Formula; System; Theory; Result
bare molybdenum(110); "reaction Hthd → C11H19O2* + H* (by C-H scission; Hthd = 2,2,6,6-tetramethyl-3,5-heptanedione (enol)), 1.54 nm² cell"; r²SCAN+rVV10; "d_TS(C–H) of the bond cleaved in the reaction 1.55 Å; lower bound on the saddle-point imaginary frequency 1104 cm^-1"
bare tungsten(110); "reaction HBpin → C6H12BO2* + H* (by C-H scission; HBpin = pinacolborane), 1.13 nm² cell"; r²SCAN+rVV10; "d_TS(C–H) of the bond cleaved in the reaction 1.45 Å; lower bound on the saddle-point imaginary frequency 1124 cm^-1"
otherwise hydrogen-terminated Si(001) 2x1 surface; "reaction SiH2CH3* + H* → SiH2* + CH4(g) (elimination from an adsorbed fragment; the group's CH3 leaves with the other site's H) at the two atoms of one dimer (Si-SiH2CH3 and Si-H), 2.36 nm² cell"; r²SCAN+rVV10; "transition-state interatomic distance of the C–H bond made in the reaction 1.21 Å; d(Si–C) at the TS (bond cleaved) 2.17 Å; d(Si–H) at the TS (bond cleaved) 2.18 Å; minimum possible magnitude of the imaginary frequency at the saddle point 313 cm^-1"
bare Ru(0001); "reaction Ru(acac)2(CO)2 → C12H13O6Ru* + H* (by C-H scission; Ru(acac)2(CO)2 = bis(acetylacetonato)dicarbonylruthenium), 1.57 nm² cell"; r²SCAN+rVV10; "d_TS(C–H) of the bond cleaved in the reaction 1.40 Å; lower bound on the saddle-point imaginary frequency 737 cm^-1; zero-point vibrational energy (ZPVE) correction to the transition-state energy vs separated reactants -0.23 eV"